Relaxed structures from a DFT study of the aqueous cleavage of the Si-O bond of Si(OH)3-OB(OH)3⁻ (a cluster model of borosilicate glass) by HF with H3PO4; 3 further explicit waters, its parts already together

They can include metastable forms and fragments. Learned potentials proposed many of the starting structures.

The reactants' complex (1 B, 1 F, 16 H, 14 O, 1 P and 1 Si atoms, charge -1, singlet), relaxed in B3LYP-D4 in a continuum of water:
34
pbc="F F F"
O -0.655 -1.094 0.608
B 0.405 -0.291 1.457
O 1.679 -0.95 1.171
O -0.031 -0.352 2.837
O 0.491 1.063 1.012
Si -0.273 2.273 0.265
O 0.807 3.381 -0.271
O -1.177 1.703 -0.983
O -1.236 3.099 1.298
F 1.909 2.81 -2.674
O 1.633 -1.893 -3.246
P 1.332 -0.567 -2.431
O -0.07 -0.615 -1.859
O 2.4 -0.494 -1.267
O 1.616 0.568 -3.394
O -2.189 1.248 3.082
O -3.111 -0.322 1.049
O 0.99 -4.029 -1.816
H -0.447 -1.007 -0.38
H 1.683 -1.885 1.424
H -0.103 -1.259 3.169
H 1.231 3.199 -1.139
H -0.831 0.886 -1.418
H -1.654 2.55 2.004
H 1.775 1.808 -2.98
H 1.411 -2.727 -2.733
H 0.467 -3.701 -1.066
H 2.096 -0.723 -0.322
H -1.398 0.65 3.162
H -2.529 1.388 3.978
H -3.399 0.24 0.313
H -2.969 0.297 1.806
H 1.766 -4.447 -1.41
H -1.617 -0.809 0.756

The products' complex (1 B, 1 F, 16 H, 14 O, 1 P and 1 Si atoms, charge -1, singlet), relaxed in B3LYP-D4 in a continuum of water:
34
pbc="F F F"
O 1.097 -0.639 1.847
B 1.923 0.509 1.467
O 1.572 0.812 -0.036
O 3.314 0.169 1.53
O 1.513 1.675 2.233
Si -1.736 2.193 0.689
O -0.577 2.371 -0.439
O -1.055 2.325 2.15
O -2.636 0.859 0.464
F -2.81 3.387 0.579
O 0.132 -3.348 -0.669
P -0.493 -1.923 -1.004
O 0.595 -1.007 -1.541
O -0.987 -1.33 0.407
O -1.7 -2.143 -1.856
O -3.028 -0.103 -3.02
O -0.634 1.213 -2.745
O 2.154 -3.053 1.002
H 0.949 -0.667 2.803
H 0.845 1.486 -0.132
H 3.885 0.905 1.27
H -0.694 1.982 -1.373
H -0.079 2.111 2.23
H -2.14 0.006 0.422
H -1.533 0.849 -2.936
H 0.928 -3.307 -0.052
H 1.262 0.02 -0.614
H -0.225 -1.046 1.006
H -2.59 -0.894 -2.609
H -3.248 -0.376 -3.923
H 2.129 2.418 2.16
H -0.13 0.424 -2.439
H 1.857 -2.195 1.391
H 2.141 -3.685 1.737

An intermediate (1 B, 1 F, 16 H, 14 O, 1 P and 1 Si atoms, charge -1, singlet), relaxed in B3LYP-D4 in a continuum of water:
34
pbc="F F F"
O 0.538 0.248 -2.593
B 0.607 1.227 -1.285
O 1.512 2.283 -1.631
O -0.743 1.723 -1.096
O 0.984 0.422 -0.175
Si 1.694 -0.981 0.235
O 3.187 -0.985 0.958
O 0.99 -0.818 1.969
O 0.762 -2.378 0.13
F 2.371 -1.27 -1.339
O -1.579 -0.476 1.893
P -2.569 -0.892 0.822
O -3.911 -1.377 1.255
O -1.872 -2.034 -0.081
O -2.81 0.315 -0.194
O 1.527 1.6 2.873
O -0.896 2.216 1.774
O -1.528 -1.308 -2.747
H 1.295 -0.374 -2.541
H 2.435 2.002 -1.563
H -0.991 2.404 -1.737
H 3.926 -1.061 0.337
H 1.279 0.045 2.399
H 0.921 -2.89 -0.677
H -1.995 0.792 -0.529
H -0.023 -0.752 1.953
H -1.753 -1.591 -1.831
H -0.893 -2.169 0.075
H 0.673 1.955 2.511
H 1.477 1.731 3.832
H -1.217 1.292 1.9
H -0.786 2.27 0.804
H -2.311 -0.833 -3.064
H -0.298 -0.334 -2.636

An intermediate (1 B, 1 F, 16 H, 14 O, 1 P and 1 Si atoms, charge -1, singlet), relaxed in B3LYP-D4 in a continuum of water:
34
pbc="F F F"
O 2.319 -0.829 0.081
B 1.069 -0.378 -0.843
O 1.576 0.729 -1.641
O 0.731 -1.509 -1.664
O 0.052 0.098 0.045
Si -1.22 -0.604 0.969
O -0.795 -2.185 0.544
O -2.361 0.225 0.009
O -0.587 0.097 2.364
F -2.55 -1.237 1.907
O -0.649 4.753 -0.773
P -0.634 3.275 -0.821
O 0.047 2.722 -2.131
O -2.112 2.713 -0.793
O 0.132 2.62 0.387
O -1.725 -0.479 -2.751
O 1.719 -3.18 1.107
O 2.114 0.534 2.33
H 2.336 -0.257 0.913
H 2.151 0.433 -2.36
H 0.212 -2.136 -1.129
H -1.433 -2.849 0.843
H -3.279 0.076 0.28
H -1.093 -0.076 3.171
H 0.164 1.588 0.322
H 2.202 -1.767 0.423
H 0.653 1.907 -1.996
H -2.205 1.746 -0.521
H -2.053 -0.188 -1.879
H -0.841 -0.845 -2.54
H 1.896 -3.95 0.545
H 0.767 -2.966 0.966
H 2.265 1.485 2.221
H 1.132 0.436 2.414

An intermediate (1 B, 1 F, 16 H, 14 O, 1 P and 1 Si atoms, charge -1, singlet), relaxed in B3LYP-D4 in a continuum of water:
34
pbc="F F F"
O 1.797 0.033 -1.079
B 0.315 -0.244 -1.396
O -0.125 0.772 -2.328
O 0.194 -1.605 -1.848
O -0.475 -0.077 -0.153
Si -1.265 -1.18 1.205
O -0.958 -2.534 0.303
O -2.646 -0.26 0.931
O -0.125 -0.63 2.286
F -2.025 -2.082 2.415
O -2.043 4.544 0.098
P -1.753 3.111 -0.19
O -1.488 2.961 -1.761
O -3.076 2.256 0.109
O -0.603 2.431 0.543
O 1.391 -3.774 1.078
O 1.975 2.439 -0.171
O 2.865 -1.526 0.676
H 1.934 0.993 -0.751
H 0.376 0.768 -3.156
H 0.983 -1.942 -2.293
H -0.535 -2.359 -0.576
H -3.376 -0.485 1.529
H 0.584 -0.094 1.906
H -0.513 0.894 0.122
H 2.2 -0.596 -0.38
H -0.98 2.128 -1.999
H -2.902 1.309 0.372
H 0.483 -3.437 0.897
H 1.376 -4.061 2.004
H 2.148 3.096 -0.862
H 1.021 2.566 0.086
H 2.338 -2.35 0.855
H 2.908 -1.062 1.527
